Compound	Space group	Case	Method	Remark	Result
aqueous [Ru(C2H8N2)2(H2O)2]²⁺	-	octahedral, singlet, ligand bound by 4 amine N; ligand, in any protonation state: ethylenediamine	ωB97M-V/SMD//B3LYP-D4 with 12 explicit outer waters	-	net intrinsic atomic orbital charge of the outer-sphere water molecules 0.26 e
zero-bias MIM junction of FE ZrO2(001) (Pca2_1) with Mo(110) on both sides	-	8 cation planes thick, bcc Mo strained to fit the film, abrupt single-domain model, polarization counted from cubic fluorite, with 1/2 F added for each outermost cation at its top interface, polarized toward the top interface, at the interface that the polarization points toward	r2SCAN+rVV10	not checked against measurements	greatest out-of-plane protrusion of the film's O atoms past its interfacial cation layer 1.23 Å
initially bare anatase TiO2(001), after adsorbing 1.6 HCl per nm²	-	1.28 nm² cell	r2SCAN+rVV10	a rebuilt layer, which a real surface needn't reach; the starting surface has a lower form	mean Bader charge before modification of surface Ti bonded to 1 Cl of the added atoms 2.29 e; average Bader charge on surface Ti atoms with 1 added Cl, after surface modification 2.26 e; ⟨d(Ti–O)⟩ of the intact back bonds before modification for surface Ti bonded to 1 of the added Cl atoms 1.884 Å; mean Ti–O back-bond length after modification, intact back bonds of surface Ti bonded to 1 added Cl 1.909 Å
perovskite-phase GdScO3	-	(111) film at 0% biaxial strain, space group Pnma, pseudocubic axes a ≤ b ≤ c	LDA	the same calculation in PBEsol on the r2SCAN+rVV10 structure missed its lab check; functionals give different space groups	electronic dielectric constant along a 4.67; bb component of the electronic dielectric tensor 4.96; ε_∞ along c 4.96
a-InZnO (In:Zn = 1:2)	-	O atom (neighbours Zn at 2.00 Å (which has 4 O), In at 2.13 Å (5 O), In at 2.19 Å (6 O), In at 2.20 Å (5 O)), no defects, quench #4, broadening = 1 eV, energy calibrated to expt. ZnO peak	LAK with a full core hole on r2SCAN geometries	not checked against measurements; a learned potential made the glass	cross section at the 1st of 3 maxima in the O K-edge NEXAFS spectrum 1.14 Mb; σ_abs at O K-edge peak 2 of 3 0.65 Mb; absolute height of the 3rd of 3 oxygen K-edge absorption peaks 0.65 Mb
α-quartz SiO2	P3221	Al on Si's site next to interstitial F, net spin 1 μB at charge -1 and 0 μB at charge -2	r²SCAN	it has rearranged away from the named sites; the pair isn't bound at some charges; such barriers missed their lab check, and real ones can be far lower	classical barrier for electron capture at charge state -1 (configuration-coordinate diagram) 0.35 eV; Marcus-theory energy barrier to electron capture, initial charge -1 0.82 eV
clean Si(111)-2×2 with adatoms	-	reaction GeH3Cl(g) → GeH3* + Cl* (dissociative adsorption; GeH3 goes to the Si rest atom and Cl to the Si adatom) at an adatom and the nearest rest atom (bare Si and bare Si), 1.54 nm² cell	HSE06-D3(BJ)//r2SCAN+rVV10	not checked against measurements	precursor-state adsorption energy before reaction (negative = bound) -0.47 eV; E_rxn (product vs. separated reactants) -2.74 eV
a-GaZnO (Ga:Zn = 1:1)	-	Ga atom (neighbours O at 1.95, 1.96, 1.98 and 2.12 Å; H at 1.55 Å; nearest metal Ga at 2.82 Å; 1.55 Å from the defect) at interstitial H (charge -1; as H on metal; nearest metals Ga at 1.5 Å, Zn at 2.1 Å, Ga at 2.7 Å, Zn at 2.9 Å and Ga at 3.1 Å)	HSE06 ΔSCF on r2SCAN geometries	not checked against measurements; a learned potential made the glass; usually not the lowest form at this charge; includes a lasting rearrangement of the glass; without the cell's charged background, about 0.2 eV higher per unit of positive charge	Ga 2p binding energy relative to the average for gallium in the defect-free film -0.25 eV
bare (-111) surface of monoclinic ZrO2	-	etch step *Zr + *OH + HBr(g) → *Zr-Br + H2O(g) (HBr turning OH into H2O; once the site has reacted with 1 HBr), 1.33 nm² surface cell	r2SCAN+rVV10	not checked against measurements; a higher saddle may lie on the way	overall barrier height with desorption, max(E_j − E_i) for state j after state i 0.54 eV
wurtzite GaN	P63mc	As on N's site next to Li on Ga's site, charge -1, spin 1/2, about C3v symmetry, nucleus: Ga with 3 N at 1.93 to 1.95 Å and 1 As at 2.30 Å, 2.3 Å from the atom with the most spin, mean of 3 alike	HSE06	the isotropic part lacks core polarization	principal value of A(⁶⁹Ga) closest to zero 8.56 MHz; intermediate-magnitude principal value of the ⁶⁹Ga hyperfine tensor -13.1 MHz; gallium-69 hyperfine parameter along the principal axis of strongest coupling -13.3 MHz
MoN	Pnma	He migration by the interstitial mechanism, in the fastest direction, along [010], under 1 bar of He, as if the solution stayed dilute and no compound formed	RPBE + harmonic transition-state theory on rescaled r2SCAN geometries and vibrations	not checked against measurements; the defect's cell may have distorted, which slightly raises its energy	log10 permeability in atoms/(m·s) at 100 °C -60.8; log10 permeability in atoms/(m·s) at 400 °C -26.8; log10 permeability in atoms/(m·s) at 800 °C -11.1
ZnTe (F-43m) with As on 6.25% of the Te sites (1.1×10²¹ cm⁻³)	-	periodic array of neutral dopants, at the undoped r2SCAN+rVV10 lattice, no spin-orbit coupling	r²SCAN	not checked against measurements	VBM shift upon doping, with host-core alignment 0.115 eV; Bloch character retained by the valence band edge 96 %; fraction of the valence band edge state on arsenic 6.7 %; CBM shift upon doping, with host-core alignment 0.020 eV; Bloch spectral weight of the CB edge 99 %; projection of the CBM state onto As 3.4 %
diffusion of the pair of substitutional S and a vacancy on Si sites along the coincidence interface of Si-terminated NiSi2(111) with Si-terminated 3C-SiC(111)	-	commensurate 9:13 interface supercell, rotated 13.9°, SiC strained 2.9%/2.9%	r²SCAN	this method missed its lab check; an idealized interface	ΔE_m ([-101]) 2.46 eV; ΔE_m ([1-21]) 2.46 eV; minimum migration barrier over directions, relative to the bulk value 0.90 eV; migration barrier in the easiest direction minus the bulk's, plus the segregation energy 0.15 eV
ordered Ga0.875Al0.125As	No. 216	iridium-on-gallium substitution (Ir_Ga), ordered compound, not a random alloy, Wyckoff site 4a, 4 × As at d_avg = 2.46 Å, Δμ_i = 0 for every element i (relative to the pure element)	r2SCAN with HSE06 band edges	not checked against measurements	defect formation energy with E_F halfway between the VBM and CBM 2.44 eV; energetically most favorable charge state, Fermi level halfway between VBM and CBM 0.00 e
clean TiN(100)	-	Si atom (in SiH3; bonded to 3 H, and to 2 Ti of the surface) of the adsorbed product of the step Si2H6 → SiH3* + SiH3*, θ = 0.86 nm⁻²	r2SCAN ΔSCF on r2SCAN+rVV10 geometries	not checked against measurements; the product may have lower forms	E_B(Si 2p3/2) + Φ(adsorbate-free surface) − E_B(Si 2p3/2, Si bonded to 3 H and Si in Si2H6 gas) -3.94 eV; initial-state contribution to the Si 2p3/2 core-level shift relative to Si bonded to 3 H and Si in gas-phase Si2H6 (work function of the adsorbate-free surface added) -1.35 eV; final-state part of ΔBE(Si 2p3/2) vs. Si bonded to 3 H and Si in Si2H6(g) (work function Φ of the adsorbate-free surface added) -2.59 eV
Ge(111), with one H on each top Ge atom	-	etch step (*Ge)Ge(OH)3 + HF(g) → *GeH + GeF(OH)3(g) (HF breaking the last Ge-Ge back bond), 1.25 nm² cell	HSE06-D3(BJ)//r2SCAN+rVV10	not checked against measurements	adsorption energy of the pre-reaction complex (negative if exothermic) -0.57 eV; energy of reaction for infinitely separated reactants and products 0.30 eV; reaction energy from separated reactants to adsorbed products -0.02 eV; desorption energy E_des of the volatile product 0.32 eV
a-InZnO (In:Zn = 2:1)	-	O atom (bonded to 2 In and 2 Zn; 2.94 Å from the defect) at an O vacancy (charge 0; the missing O was bonded to 3 In and 1 Zn; nearest metals In at 1.7 Å, In at 2.2 Å, Zn at 2.3 Å, In at 2.7 Å and Zn at 3.4 Å)	r²SCAN	not checked against measurements; a learned potential made the glass; it may ionize in a larger cell; with the core hole its sign may differ	initial-state contribution to the O 1s binding energy shift from the average over O atoms in the defect-free film 0.13 eV; initial-state O 1s core-level binding energy shift relative to the same atom in the defect-free structure 0.26 eV
ruthenium aluminide (RuAl)	No. 221	substitutional-interstitial Ti-N pair (Ti on the Al site), CsCl prototype, 108-site supercell, pair distance 4.51 Å, 1 common host neighbour, N coordinated by 2 Al and 4 Ru	PBEsol on rescaled r2SCAN geometries	not checked against measurements	pair binding energy (positive when binding is favorable) -0.001 eV
monoclinic hafnium dioxide	-	barium-fluorine pair (Ba_Hf–F_O), on O bonded to 3 Hf at 2.08 Å on average, magnetization 0 μB per cell at charge +1 and 1 μB per cell at charge 0	r²SCAN	one charge is never the lowest (negative U); this method missed its lab check	donor level (+1/0) above E_v 0.50 eV; donor level (+1/0) below E_c 4.09 eV
bixbyite In2O3	Ia-3	Cr on In's site, C2-symmetric In site, neutral, 3 unpaired electrons	r²SCAN	-	distance of the chromium atom from its nominal lattice position 0.03 Å
α-In2Se3-type monolayer of AlGaSe3 (Se-Al-Se-Ga-Se from the bottom)	-	vs. polar structure (tetrahedral metal below), oppositely polarized structure, lattice relaxed separately	PBEsol	not checked against measurements	energy relative to the polar phase -391.78 meV per 5-atom cell
SiH2I2 on Co/Si-terminated CoSi(100) with 8.5 preadsorbed Cl atoms/nm²	-	surface cell area 1.17 nm²	rev-vdW-DF2	this method missed its lab check on clean surfaces; the surface itself rearranges; it may split as it lands; an adsorbate has partly split; an adsorbed state may be short-lived; it binds differently on the clean surface	ΔE_ads relative to the clean surface (positive = weaker adsorption) 2.09 eV
(0001)-oriented α-Al2O3 with a hydroxylated surface (15.3 bridging OH sites/nm²)	-	band of the rock of CH3 bonded to N (mixed with the antisymmetric deformation of CH3 bonded to N; the highest in wavenumber of 3 such; one mode per cell) at the reacting site before the step O-H* + O-SiMe2(NMe2)* → (O)2SiMe2* + HNMe2 (earlier: SiMe2(NMe2)2 binds at O-H and loses NMe2 as HNMe2), cell area 1.4 nm²	PBEsol	such values missed their lab check in r2SCAN+rVV10	harmonic frequency 1243 cm-1
NO on Al-terminated D0₂₃-ZrAl3(110)	-	-	optB88-vdW//rev-vdW-DF2	the same calculation in rev-vdW-DF2 missed its lab check; some starts fell apart, so it may be short-lived	adsorption energy ΔE_ads (exothermic negative) -3.31 eV; formation energy referenced to gas-phase NH3, H2O and H2 0.79 eV
(10-14) CoCl2 with one additional CoCl2 unit	-	reaction Co* + Cl* + H2(g) → CoH* + HCl(g) at the added Co atom (originally bonded to 4 Cl), 1.49 nm² surface cell	rev-vdW-DF2//r2SCAN+rVV10	not checked against measurements; its electronic state is in doubt	ΔE of ligand uptake 0.86 eV
W on Hf's site near the interface of amorphous HfO2 on monolayer WS2	-	2.8 Å into the amorphous HfO2 from interface 1, at a site bonded to 6 O	r2SCAN+rVV10	one site in one model; shallow levels aren't counted	stable charge state q for all Fermi levels in the gap of the WS2 monolayer 2 e
H-covered diamond(001)-2×1	-	neutral Sn atom on C's site, 1.01 nm² surface cell	HSE06-D3(BJ)//r2SCAN+rVV10	r2SCAN+rVV10 missed its lab check; includes a rearrangement of the surface	E(layer 6) − E(layer 9) -0.09 eV
cadmium(II) sulfide (CdS)	No. 186	hexagonal wurtzite, tensile loading parallel to [10-10], cell otherwise free to deform	r²SCAN	-	volume strain ε_V in tension at ε = 15% 3.1 %; volume strain ε_V in tension at ε = 17.5% 3.4 %; volume strain ε_V in tension at ε = 19.4% 3.4 %; volume strain ε_V in tension at ε = 20% 3.1 %; volume strain ε_V in tension at ε = 20.3% 3.0 %
a-GaZnO (Ga:Zn = 2:1)	-	O atom (bonded to 2 Ga and 1 Zn at 1.84 to 2.05 Å), defect-free quenched configuration #5	r2SCAN with semicore states	such values missed their lab check; a learned potential made the glass	¹⁷O QCC (C_Q) -5.19 MHz
zinc-blende boron nitride	-	rhodium-on-boron substitution (Rh_B)	HSE06	-	emission linewidth at room temperature for hole capture by the -1 charge state 0.57 eV
amorphous InGaZnO4 slab bearing 6.9 OH per square nanometer of surface	-	band of the rock of CH3 bonded to C (mixed with the rock of CH2 bonded to C and O; the 3rd highest in wavenumber of 3 such; 4 modes per cell) at the reacting site after the step O-H* + Si(OEt)4 → O-Si(OEt)3* + EtOH, cell area 1.2 nm²	PBEsol	such values missed their lab check in r2SCAN+rVV10; one small patch, and a learned potential made the glass; the product may have lower forms	intensity-weighted mean harmonic frequency 769 cm-1
near-interface In_P in the Al2O3/In-terminated InP(001) system	-	4.7 Å into the InP from interface 2, the lower cation-terminated (001) face of InP against Al2O3, at a site bonded to 4 In	HSE06	one site in one model; includes a wider rearrangement of the stack; not converged with the cell's size; this method missed its lab check; includes rebonding	vertical CTL from q = +4 to q = +3 with respect to the InP VBM 0.78 eV; lattice relaxation energy following the vertical +4 → +3 transition 0.49 eV; vertical CTL from q = +3 to q = +4 with respect to the InP VBM -0.14 eV; lattice relaxation energy following the vertical +3 → +4 transition 0.43 eV; offset ΔQ of the potential energy minima in the configuration coordinate diagram, +4/+3 6.0 amu^½ Å